low-density amorphous InGaZnO4 (4.75 g/cm³), O atom (bonded to 3 In and 1 Zn; 2.59 Å from the defect) at interstitial H (charge -1; as H on metal; nearest metals In at 1.8 Å, Ga at 2.8 Å, In at 3.1 Å, In at 3.1 Å and Zn at 3.2 Å) by HSE06 on r2SCAN geometries (remark: such values missed their lab check; a learned potential made the glass; usually not the lowest form at this charge) -> quadrupole coupling C_Q of ¹⁷O 3.89 MHz